{"formula": "CuH5K2Mg", "sg": "Cmc21, orthorhombic", "xc": "r²SCAN", "minimum copper–hydrogen bond distance d_min [Å]": 1.59, "minimum magnesium–hydrogen bond distance d_min [Å]": 1.86, "minimum potassium–hydrogen bond distance d_min [Å]": 2.59}
{"formula": "HLuSe", "sg": "P-6m2, hexagonal", "xc": "r²SCAN", "VBM-referenced center of mass of the occupied Se 4p partial DOS [eV]": -3.08}
{"formula": "CrRh4Ru", "sg": "C2/m, monoclinic", "xc": "r²SCAN", "Ru NQCC (absolute value) [MHz]": 26.1, "frequency of the uppermost Ru NQR line [MHz]": 7.83}
{"formula": "Cd2Cl7CsRb2", "sg": "I4/mmm, tetragonal", "xc": "r2SCAN+rVV10", "effective mass of conduction electrons within the a–b plane [m_0]": 0.36, "effective electron mass in the c direction [m_0]": 1.5}
{"formula": "Fr4O10Pa3", "sg": "I4/mmm, tetragonal", "xc": "r²SCAN", "bare conduction-electron plasma energy Ep [eV]": 1.33, "smallest principal Drude plasma energy ħω_p [eV]": 0.97, "energy of the lowest plasmon mode [eV]": 0.83, "spectral width of the transmission window above the plasmon [eV]": 3.15, "fraction of incident sunlight absorbed by an opaque specimen [%]": 86, "fraction of daylight transmitted by a 10-nm-thick film [%]": 94}
{"formula": "tetragonal perovskite F3KMn", "sg": "I4/mcm, tetragonal", "xc": "r2SCAN+U", "Mn NQCC (absolute value) [MHz]": 1.88, "frequency of the uppermost Mn NQR line [MHz]": 0.565}
{"formula": "AgK3O6Pb2", "sg": "C2/m, monoclinic", "xc": "r²SCAN", "mean Bader atomic volume of potassium [Å3]": 17.8, "mean Bader atomic volume of silver [Å3]": 18.8, "mean Bader atomic volume of lead [Å3]": 14.6, "mean Bader atomic volume of oxygen [Å3]": 14.3}
{"formula": "Sc4MgZn3", "sg": "R-3m", "xc": "r²SCAN", "average QTAIM charge of Sc [e]": 1.36, "average QTAIM charge of Mg [e]": 1.01, "average QTAIM charge of Zn [e]": -2.14}
{"formula": "C29H33BNO2P", "sg": "P1, triclinic", "xc": "r2SCAN+rVV10", "C45 [GPa]": 1.4, "C46 [GPa]": -0.9, "C56 [GPa]": -1.3}
{"formula": "Cl8PtS2", "sg": "P21/c, monoclinic", "xc": "r2SCAN+rVV10", "electron effective mass me* at 5° to [101] [m_0]": 1.6, "b-axis electron effective mass [m_0]": 2.7, "effective mass mn* for electrons 24° away from the a axis [m_0]": 8.0}
{"formula": "BaGa3Zn", "sg": "I-4m2, tetragonal", "xc": "r²SCAN", "ρλ along the worst axis [×10⁻¹⁶ Ω m²]": 21.6}
{"formula": "RbCuPaS3", "sg": "Cmcm", "xc": "r2SCAN+rVV10", "computed electronic band gap [eV]": 0.7}
{"formula": "Bi2Mg6NP", "sg": "Fm-3m, cubic", "xc": "r²SCAN", "number of electrons in occupied 6s states per Bi atom": 1.9, "VBM-referenced center of mass of the occupied Bi 6s partial DOS [eV]": -10.42, "number of electrons in occupied 6p states per Bi atom": 4.9, "VBM-referenced center of mass of the occupied Bi 6p partial DOS [eV]": -1.89, "number of electrons in occupied 3p states per P atom": 5.0, "VBM-referenced center of mass of the occupied P 3p partial DOS [eV]": -2.97}
{"formula": "CoNbRh", "sg": "Cmcm, orthorhombic", "xc": "r²SCAN", "Co NQCC (absolute value) [MHz]": 5.90, "frequency of the uppermost Co NQR line [MHz]": 1.20, "principal component of the electric field gradient at the rhodium site [×10²¹ V/m²]": -6.23, "EFG asymmetry parameter η at the Rh site": 0.51}
{"formula": "CaO6SrTi2", "sg": "Cmcm, orthorhombic", "xc": "r²SCAN", "elastic shear modulus [GPa]": 110, "E-modulus [GPa]": 276, "Poisson's ratio (μ)": 0.26, "theoretical density [g/cm^3]": 4.59, "bulk modulus −V(∂P/∂V) [GPa]": 188, "universal anisotropy": 0.07}
{"formula": "Ga2MnSe3Te", "sg": "P1, triclinic", "xc": "r2SCAN+rVV10 shifted to the HSE06 gap", "computed onset–gap separation (E_onset − E_gap) [eV]": 0.07, "E_onset (direct absorption, α = 10/μm) [eV]": 2.88, "direct optical absorption coefficient α at λ = 589 nm [per μm]": 0.00, "limiting efficiency of a 0.5-micrometre-thick solar cell based on the direct absorption spectrum [%]": 11.2}
{"formula": "Mn2NiGaN", "sg": "P4/mmm", "xc": "r²SCAN", "magnetic moment [μB/atom]": 0.0}
{"formula": "MgSc2Ti", "sg": "P4/mmm, tetragonal", "xc": "r²SCAN", "remark": "metallic, and in good metals electrons carry most of the heat", "ratio of bulk to shear moduli (K/G)": 1.55, "longitudinal sound velocity [km/s]": 5.99, "transverse wave speed cT [km/s]": 3.52, "mean acoustic wave velocity [km/s]": 3.90, "Debye temperature [K]": 412, "minimum phonon thermal conductivity [W m-1 K-1]": 0.91}
{"formula": "CsF6MnPu", "sg": "P312, trigonal", "xc": "r2SCAN+U", "Mn atomic magnetic moment μ(Mn) [μ_B]": 4.27, "Pu atomic magnetic moment μ(Pu) [μ_B]": -4.38, "F atomic magnetic moment μ(F) [μ_B]": 0.03}
{"formula": "ordered BCl2I", "sg": "Pm, monoclinic", "xc": "r²SCAN", "non-SOC r2SCAN band gap [eV]": 3.25}
{"formula": "As2La4PSe", "sg": "P2/m, monoclinic", "xc": "r2SCAN+rVV10", "C11 [GPa]": 131, "C12 [GPa]": 39.6, "C13 [GPa]": 54.2, "C22 [GPa]": 132, "C23 [GPa]": 54.6, "C33 [GPa]": 116}
{"formula": "Au5CaLa4", "sg": "P4/mmm, tetragonal", "xc": "r²SCAN", "Drude plasma frequency [eV]": 4.50, "square root of the mean-square Fermi velocity [×10⁵ m/s]": 5.39, "interconnect figure of merit ρλ [×10⁻¹⁶ Ω m²]": 13.8, "minimum unscreened plasma frequency [eV]": 3.60, "Drude plasma energy (maximum over directions) [eV]": 4.89, "ρ × λ (best axis) [×10⁻¹⁶ Ω m²]": 11.8}
{"formula": "AuNa5Sb2", "sg": "R-3m, rhombohedral", "xc": "r2SCAN+rVV10", "energy above the convex hull [meV per atom]": 11, "cohesive energy of the solid [eV/atom]": 2.41, "theoretical density [g/cm^3]": 4.30, "formation enthalpy with spin-orbit coupling [eV/atom]": -0.522}
{"formula": "KRaS4V", "sg": "P21/m, monoclinic", "xc": "r2SCAN+rVV10 shifted to the HSE06 gap", "computed onset–gap separation (E_onset − E_gap) [eV]": 0.19, "E_onset (direct absorption, α = 10/μm) [eV]": 2.92, "direct optical absorption coefficient α at λ = 589 nm [per μm]": 0.00, "limiting efficiency of a 0.5-micrometre-thick solar cell based on the direct absorption spectrum [%]": 8.0}